{"compound": "Au2BaSnSr", "space_group": "C2", "method": "r2SCAN+rVV10", "remark": "doubtful: it includes the strain energy of another functional's geometry", "mixing enthalpy with respect to Immm Ba2Au2Sn and Immm Sr2Au2Sn [meV atom⁻¹]": 10.62}